Simulation summary

trigonal CsNaZrF6 in P312 by DFT-r2SCAN (remark: doubtful) => mean electron effective mass 5.51 m_e
YInSc2B2N6 in Cm by DFT-r2SCAN (remark: doubtful) => mean electron effective mass 0.59 m_e
orthorhombic BaGa2O4 in Ama2 by r2SCAN+D4 => mean electron effective mass 0.39 m_e
cubic MgSiF6 in Fm-3m by DFT (LDA) => mean electron effective mass 0.57 m_e
Ba2PbSrO4 in P4/mmm by DFT-r2SCAN => mean electron effective mass 0.39 m_e
Si3GeSn2 in I-4m2 by GLLB-SC => mean electron effective mass 0.10 m_e
orthorhombic LiH2I in Pmmn by r2SCAN+D3(BJ) => mean electron effective mass 0.75 m_e
tetragonal ordered AlP0.8Sb0.2 in I-4m2 by DFT-PBEsol (remark: doubtful) => mean electron effective mass 0.34 m_e
orthorhombic SrAl2Te2Se2 in Pnc2 by DFT-PBEsol => mean electron effective mass 0.38 m_e
Ag2CaSnSe4 in I-42m by HISS => mean electron effective mass 0.21 m_e
monoclinic Ba2CuAgCd2S5 in Cm by r2SCAN+D4 => mean electron effective mass 0.27 m_e
Rb2KTcO4 in I-4 by r2SCAN+D3(BJ) => mean electron effective mass 1.74 m_e
orthorhombic ordered In0.4Al0.6As0.4Sb0.6 in Imm2 by DFT (LDA) => mean electron effective mass 0.04 m_e
BaCdOS in P63mc by DFT-PBEsol => mean electron effective mass 0.24 m_e
monoclinic KTlCu2Br2Cl2 in C2 by DFT-PBEsol => mean electron effective mass 2.85 m_e
Th3P4-type Ti3N4 in I-43d by DFT-r2SCAN => mean electron effective mass 0.44 m_e
monoclinic SbSAt in P21/m by DFT-PBEsol => mean electron effective mass 0.19 m_e
orthorhombic RbAuSe in Cmcm, cell parameters taken from CsAuSe by MS2 => mean electron effective mass 0.46 m_e
HgZnS2 in Cm by DFT-r2SCAN => mean electron effective mass 0.11 m_e
Sr4SeTe3 in Cmmm by WC (remark: doubtful) => mean electron effective mass 0.34 m_e
trigonal Sr3Ti2ZrO9 in P-3m1 by r2SCAN+rVV10 => mean electron effective mass 0.63 m_e
monoclinic ordered PbSe0.5S0.5 in C2/m by DFT-r2SCAN (remark: doubtful) => mean electron effective mass 0.16 m_e
Mo5S6Se4 in Cm by r2SCAN+D3(BJ) (remark: doubtful) => mean electron effective mass 0.67 m_e
monoclinic La4O2Te3S in Cm by r2SCAN+D3(BJ) => mean electron effective mass 0.53 m_e
rhombohedral AcGaF6 in R-3m by DFT-r2SCAN => mean electron effective mass 0.48 m_e
trigonal ordered Al0.25In0.75OF in P3m1 by HISS+SOC => mean electron effective mass 0.39 m_e
orthorhombic Ga2Sc2BN5 in Imm2 by TASK => mean electron effective mass 0.34 m_e
rhombohedral Pb3Sn2S2Se3 in R3m by DFT-HSE06 (remark: doubtful) => mean electron effective mass 0.12 m_e
rhombohedral BaPb2I6 in R-3m by TASK => mean electron effective mass 0.50 m_e
triclinic GaBiSSe3 in P1 by DFT-PBEsol => mean electron effective mass 0.33 m_e
trigonal ordered CdPbS0.5Se1.5 in P3m1 by DFT (LDA) (remark: doubtful) => mean electron effective mass 0.26 m_e
tetragonal NaAg4Br5 in I4/mmm by DFT-PBEsol => mean electron effective mass 0.20 m_e